With r2SCAN+rVV10, we obtain for Sr2Bi (space group I4/mmm) a solar absorptance αs (opaque) of 66 %, a T_vis of a 10 nm film of 44 %, a width of the hyperbolic region of 0.06 eV and an average interband dielectric loss factor ε″ over the 800–2500 nm band of 3.3.

Calculations on Ca3Ag3AsP2 (space group P-62m) with DFT-r2SCAN yield a solar absorptance αs (opaque) of 62 %, a T_vis of a 10 nm film of 39 %, a width of the hyperbolic region of 0.00 eV and an average interband dielectric loss factor ε″ over the 800–2500 nm band of 2.4.

Calculations on Bi10Te3 (space group R-3m) with r2SCAN+rVV10 yield a solar absorptance αs (opaque) of 33 %, a T_vis of a 10 nm film of 7 %, a width of the hyperbolic region of 0.00 eV and an average interband dielectric loss factor ε″ over the 800–2500 nm band of 42.

With r2SCAN+rVV10, we obtain for hexagonal graphite (carbon) a solar absorptance αs (opaque) of 72 %, a T_vis of a 10 nm film of 57 %, a width of the hyperbolic region of 0.00 eV and an average interband dielectric loss factor ε″ over the 800–2500 nm band of 11.

With DFT-r2SCAN, we obtain for CaMgPb (space group Pnma) a solar absorptance αs (opaque) of 45 %, a T_vis of a 10 nm film of 11 %, a width of the hyperbolic region of 0.00 eV and an average interband dielectric loss factor ε″ over the 800–2500 nm band of 6.0.

Calculations on LaVSi3 (space group P63/mmc) with DFT-r2SCAN yield a solar absorptance αs (opaque) of 47 %, a T_vis of a 10 nm film of 16 %, a width of the hyperbolic region of 0.00 eV and an average interband dielectric loss factor ε″ over the 800–2500 nm band of 21.

With r2SCAN+rVV10, we obtain for CaAuBi (space group P63mc) a solar absorptance αs (opaque) of 51 %, a T_vis of a 10 nm film of 18 %, a width of the hyperbolic region of 0.00 eV and an average interband dielectric loss factor ε″ over the 800–2500 nm band of 12.

With DFT-r2SCAN, we obtain for SrLaGa (space group Pnma) a solar absorptance αs (opaque) of 45 %, a T_vis of a 10 nm film of 22 %, a width of the hyperbolic region of 0.00 eV and an average interband dielectric loss factor ε″ over the 800–2500 nm band of 26.

Calculations on LaCoP (space group I41md) with DFT-r2SCAN yield a solar absorptance αs (opaque) of 53 %, a T_vis of a 10 nm film of 33 %, a width of the hyperbolic region of 0.00 eV and an average interband dielectric loss factor ε″ over the 800–2500 nm band of 20.

Calculations on Sm3GaC (space group Pm-3m) with DFT-r2SCAN yield a solar absorptance αs (opaque) of 51 %, a T_vis of a 10 nm film of 24 % and an average interband dielectric loss factor ε″ over the 800–2500 nm band of 21.

With r2SCAN+rVV10, we obtain for Sr3Hg2Sb4 (space group C2/m) a solar absorptance αs (opaque) of 58 %, a T_vis of a 10 nm film of 25 %, a width of the hyperbolic region of 0.00 eV and an average interband dielectric loss factor ε″ over the 800–2500 nm band of 6.6.

Calculations on Y2Ti2O5Te2 (space group I4/mmm) with r2SCAN+rVV10 yield a solar absorptance αs (opaque) of 76 %, a T_vis of a 10 nm film of 63 %, a width of the hyperbolic region of 0.33 eV and an average interband dielectric loss factor ε″ over the 800–2500 nm band of 0.73.

Calculations on TaHS (space group P-3m1) with r2SCAN+rVV10 yield a solar absorptance αs (opaque) of 64 %, a T_vis of a 10 nm film of 39 %, a width of the hyperbolic region of 0.00 eV and an average interband dielectric loss factor ε″ over the 800–2500 nm band of 7.1.

With r2SCAN+rVV10, we obtain for BaVP (space group P4/nmm) a solar absorptance αs (opaque) of 59 %, a T_vis of a 10 nm film of 43 %, a width of the hyperbolic region of 0.00 eV and an average interband dielectric loss factor ε″ over the 800–2500 nm band of 18.

With DFT-r2SCAN, we obtain for La2AgAuGe2 (space group P-6m2) a solar absorptance αs (opaque) of 49 %, a T_vis of a 10 nm film of 31 %, a width of the hyperbolic region of 0.00 eV and an average interband dielectric loss factor ε″ over the 800–2500 nm band of 25.

Calculations on Ca2SiN2 (space group Cmce) with DFT-r2SCAN yield a solar absorptance αs (opaque) of 71 %, a T_vis of a 10 nm film of 82 %, a width of the hyperbolic region of 1.36 eV and an average interband dielectric loss factor ε″ over the 800–2500 nm band of 2.0.

With r2SCAN+rVV10, we obtain for Ba3Mg2Bi2Sb2 (space group C2/m) a solar absorptance αs (opaque) of 64 %, a T_vis of a 10 nm film of 36 %, a width of the hyperbolic region of 0.00 eV and an average interband dielectric loss factor ε″ over the 800–2500 nm band of 1.4.

With r2SCAN+rVV10, we obtain for MgSn3Se4 (space group R-3m) a solar absorptance αs (opaque) of 49 %, a T_vis of a 10 nm film of 12 %, a width of the hyperbolic region of 0.00 eV and an average interband dielectric loss factor ε″ over the 800–2500 nm band of 3.9.

With DFT-r2SCAN, we obtain for Na3PdH4 (space group Pmn21) a solar absorptance αs (opaque) of 67 %, a T_vis of a 10 nm film of 82 %, a width of the hyperbolic region of 0.51 eV and an average interband dielectric loss factor ε″ over the 800–2500 nm band of 2.1.

With r2SCAN+rVV10, we obtain for CuPt-ordered InGaSb2 (space group R3m) a solar absorptance αs (opaque) of 59 %, a T_vis of a 10 nm film of 32 %, a width of the hyperbolic region of 0.00 eV and an average interband dielectric loss factor ε″ over the 800–2500 nm band of 3.1.

Calculations on antiperovskite Sc3AlC with DFT-r2SCAN yield a solar absorptance αs (opaque) of 53 %, a T_vis of a 10 nm film of 24 % and an average interband dielectric loss factor ε″ over the 800–2500 nm band of 19.

Calculations on YNiSb (space group P63mc) with DFT-r2SCAN yield a solar absorptance αs (opaque) of 53 %, a T_vis of a 10 nm film of 21 %, a width of the hyperbolic region of 0.00 eV and an average interband dielectric loss factor ε″ over the 800–2500 nm band of 11.

Calculations on BiRhTiO6 (space group P312) with DFT-r2SCAN yield a solar absorptance αs (opaque) of 63 %, a T_vis of a 10 nm film of 73 %, a width of the hyperbolic region of 0.00 eV and an average interband dielectric loss factor ε″ over the 800–2500 nm band of 18.

Calculations on Ba3Ru(CN)3 (space group P63/m) with DFT-r2SCAN yield a solar absorptance αs (opaque) of 72 %, a T_vis of a 10 nm film of 57 %, a width of the hyperbolic region of 0.53 eV and an average interband dielectric loss factor ε″ over the 800–2500 nm band of 0.98.